pristine p(2×2)-reconstructed Ge(100) with buckled dimers, surface Ge atom (bonded to 3 Ge, and to Ta of the adsorbate; 0.2 Å below the adsorbate-free surface's top heavy atom) beside the adsorbed product of the step Ta(NMe2)5 → Ta(NMe2)4* + NMe2*, coverage 0.78 per nm²; r²SCAN ΔSCF on r²SCAN+rVV10 geometries (remark: its lab check passed, but had no case like this; a 3p hole stands in for the 3d one; the product may have lower forms); core-level Ge 3d5/2 binding energy (from the vacuum level of the adsorbate-free surface, calibrated to one measured line) 33.60 eV; core-level Ge 3d5/2 binding-energy shift (relative to the substrate's own line) -0.20 eV; initial-state part of the Ge 3d5/2 shift (relative to the substrate's own line) -0.22 eV; final-state (screening) part of the Ge 3d5/2 shift (relative to the substrate's own line) 0.02 eV